| Crystal | Method | Remark | Result |
|---|---|---|---|
| Ni (001) in contact with Ta-terminated Ta2N (10−11) | r²SCAN+rVV10 | this method failed its lab check | interfacial work of separation 5.21 J/m^2; W_adh (upper limit 2 × metal surface energy) 5.21 J/m^2; Young–Dupré contact angle 38 degrees |
| F-43m ScPdSb(110) on F-43m ScPtSb(110) | r²SCAN+rVV10 with HSE06 band edges | - | valence band offset ΔEv (positive if lower in ScPtSb) -0.05 eV; conduction band offset ΔEc (positive if lower in ScPtSb) -0.43 eV |
| tetragonal TiAlN2 (001) [rock salt (100)] on tetragonal Ca4Sb2O (001) | r²SCAN+rVV10 | - | minimum atom–atom distance between film and substrate 2.51 Å; interface dipole barrier -0.85 eV |
| orthorhombic Gd3NbO7 (100)/half-Heusler ZrCoBi (110) interface | r²SCAN+rVV10 with HSE06 band edges | 4f levels left out | valence band offset ΔEv (positive if lower in ZrCoBi) -2.86 eV; conduction band offset ΔEc (positive if lower in ZrCoBi) 0.10 eV |